Computed values

According to DFT (r2SCAN), Ti₂CrIr₂PdAl₂ (space group P4̄m2, #115) has a density of states at the Fermi level of 0.44 per eV per atom.

According to DFT (r2SCAN), BaCaMo₂O₈ (space group I4̄m2, #119) has an electron effective mass for density of states calculations of 1.2 m_e, an effective conduction band density of states (300 K) of 3.4e+19 per cm³, an energy separation between the two lowest conduction bands of 0.46 eV, a mh of 3.1 m_e, a hole density-of-states effective mass of 12 m_e and an effective DOS Nv (T = 300 K) of 1.1e+21 per cm³.

According to DFT (r2SCAN), Y2MgPt3Si4 (space group P-4m2) has a partial DOS of Y 4d states at EF per eV and Y atom of 0.39, a partial DOS of Pt 5d states at EF per eV and Pt atom of 0.16 and a partial DOS of Si 3p states at EF per eV and Si atom of 0.24.

At the DFT (r2SCAN) level, Zr2SnSb3 (space group P-4m2) shows a calculated band gap with SOC of 0.00 eV.

According to DFT (r2SCAN), Gd₇LuO₁₂ (space group I2₁2₁2₁, #24) has a number of electrons in occupied 5d states per Gd atom of 1.2, a Gd 5d-band center vs. VBM (occupied states) of -2.15 eV, a number of electrons in occupied 4f states per Gd atom of 7.1, a Gd 4f-band center vs. VBM (occupied states) of -1.96 eV, a number of electrons in occupied 5d states per Lu atom of 1.2 and a Lu 5d-band center vs. VBM (occupied states) of -2.12 eV.

At the DFT (r2SCAN) level, Ni₅CuZn₄ (space group P4/mmm, #123) shows a partial DOS of Ni 3d states at EF per eV and Ni atom of 0.56, a partial DOS of Cu 3d states at EF per eV and Cu atom of 0.12 and a partial DOS of Zn 3d states at EF per eV and Zn atom of 0.010.

According to DFT (r2SCAN), YbGa6 (space group P4/nbm) has a Fermi-level density of states g(EF) in the presence of SOC of 0.55 per eV per atom.

At the r2SCAN+rVV10 shifted to the HSE06 gap level, CsIn₂NpBr₆ (space group R3, #146) shows a n(E ⊥ c) at 589 nm of 1.94 and a n (E ∥ c, λ = 589 nm) of 1.93.

At the DFT (r2SCAN) level, Sm2Mn2Fe15 (space group R-3m) shows a magnetic moment at the samarium sites with 4f moments omitted of -0.35 μB and a magnetic moment at the manganese sites with 4f moments omitted of 3.55 μB.

At the DFT (r2SCAN) level, Sc4Mg3Hf (space group P4/mmm) shows a main component Vzz of the EFG tensor at Hf of 9.57 ×10²¹ V/m², a (Vxx − Vyy)/Vzz at the Hf site of 0.00, a magnitude of the Hf quadrupole coupling constant of 780 MHz and a max. NQR freq. (Hf) of 167 MHz.

At the r2SCAN+rVV10 level, NaAgCaCl₄ (space group Imma, #74) shows a number of electrons in occupied 4d states per Ag atom of 9.9, an Ag 4d-band center vs. VBM (occupied states) of -1.21 eV, a number of electrons in occupied 3p states per Cl atom of 5.7 and a Cl 3p-band center vs. VBM (occupied states) of -2.18 eV.

At the DFT (r2SCAN) level, pyrochlore Dy₂Ru₂O₇ shows a mean atomic volume of 11.8 Å3/atom.

At the DFT (r2SCAN) level, Fe₃Pt₅ (space group C2/c, #15) shows a density of states at the Fermi level of 0.50 per eV per atom.

According to r2SCAN shifted to the HSE06 gap, Y₂ZrSe₅ (space group Pnma, #62) has a refractive index n along [100] at λ = 589 nm of 3.43, a refractive index at 589 nm for light polarized along b of 3.58 and a n (E ∥ c, λ = 589 nm) of 3.41.

According to r2SCAN+rVV10, Rb₃K₃MgI₈ (space group R3̄m, #166) has a mean atomic volume of 47.0 Å3/atom.

According to DFT (r2SCAN), Mn₂Pd₅Pt₅ (space group C2/m, #12) has an avg. Bader vol. (Mn) of 9.9 Å³, an avg. Bader vol. (Pd) of 14.7 Å³ and an avg. Bader vol. (Pt) of 17.2 Å³.

According to r2SCAN+U+rVV10, MnGaBrCl4 (space group C2/m) has a shortest Ga–Cl distance of 2.12 Å, a shortest Mn–Cl distance of 2.47 Å and a shortest Mn–Br distance of 2.51 Å.

According to DFT (r2SCAN), Fe2P-type Mn₂P has a bare plasma frequency ωpl of 2.53 eV, an rms electron group velocity at EF of 2.55 ×10⁵ m/s, a bulk resistivity × electron mean free path of 21.7 ×10⁻¹⁶ Ω m², an ωp,min of 2.44 eV, a ħω_p (max) of 2.69 eV and a ρλ product along the best axis of 19.4 ×10⁻¹⁶ Ω m².

At the DFT (r2SCAN) level, Na5ReN4 (space group Pmmn) shows a shortest Re–N distance of 1.83 Å and a shortest Na–N distance of 2.38 Å.

According to r2SCAN+rVV10, Y₆IrTe₂ (space group P6̄2m, #189) has a net spin magnetisation including spin-orbit coupling of 0.50 μB per formula unit.

At the DFT (r2SCAN) level, K₄Eu₂UGe₄O₁₆ (space group P1̄, #2) shows a Eu spin moment magnitude (with SOC) of 5.89 μB and a net spin magnetisation including spin-orbit coupling of 11.94 μB per formula unit.

At the DFT (r2SCAN) level, MgAg2Au (space group I-4m2) shows a calculated band gap of 0.00 eV.

According to DFT (r2SCAN), LaIrAl₃ (space group I4mm, #107) has an absorption cross section per unit volume of a small sphere in water from 400 to 700 nm of 21 μm²/μm³ and an absorption cross section per unit volume of a small sphere in water from 700 to 1350 nm of 5.3 μm²/μm³.

At the DFT (r2SCAN) level, Tl₃Mg₂CdF₉ (space group P3̄m1, #164) shows an energy above the ground-state hull of 0.0 meV/atom, a cohesive energy of 4.05 eV per atom, a ρ_calc of 7.18 g cm⁻³ and a ΔEf with SOC of -2.768 eV per atom.